## monoclinic HfO2 [P2_1/c], hydrogen–indium defect pair (H_i–In_Hf), total spin moment of 1 μB in the -1 charge state and 0 μB in the -2 charge state, with a metastable structure in the -1 charge state
HISS results
remark: one charge is never the lowest (negative U); the pair isn't bound at some charges; this method missed its lab check
(-2/-1) CTL above the VBM: 3.49 eV
(-2/-1) CTL below the CBM: 3.09 eV